Formula & Space group & System & Method & Remark & ²⁹Si isotropic hf coupling (Axx + Ayy + Azz)/3 [MHz] & Axial component b of the ²⁹Si hyperfine tensor (A∥ = a + 2b) [MHz] \\
\hline
4H-silicon carbide & - & Ca dopant on a Si site, 4H polytype, charge 0, spin 1, on the quasi-cubic site of Si, about Cs symmetry, nucleus: Si with 4 C at 1.87 to 1.89 Å, 4.49 Å from the atom with the most spin, mean of 2 alike & r²SCAN on HSE06 geometries & the isotropic part lacks core polarization & -5.11 & -1.05 \\
silicon (Si) & - & Se–O defect pair (Se_Si–O_i), charge +1, spin 1/2, about Cs symmetry, nucleus: Si with 1 O at 1.60 Å, 2 Si at 2.32 Å and 1 Se at 2.44 Å, 4.09 Å from the atom with the most spin & HSE06 & probably depends on the cell's size; the isotropic part lacks core polarization & -12.9 & -5.82 \\
quartz (silicon dioxide) & P3221 & S–Zr defect pair (S_O–Zr_Si), charge +3, spin 1/2, about C1 symmetry, nucleus: Si with 3 O at 1.59 Å and 1 S at 2.34 Å, 2.34 Å from the atom with the most spin & DD-PBE0 on HSE06 geometries & the isotropic part lacks core polarization & 20.9 & 0.82 \\